DFT results

| Crystal | Space group | Method | Result |
|---|---|---|---|
| Cu2ZnSiS4(010)/ZnAl2S4(111) heterostructure | - | r2SCAN+rVV10 with HSE06 band edges | valence-band edge of the film above that of the substrate 0.522 eV; conduction-band edge of the film above that of the substrate -0.191 eV |
| Dy2FeGa6 | Fm-3m, cubic | r2SCAN meta-GGA | average volume per atom 17.9 A^3/atom |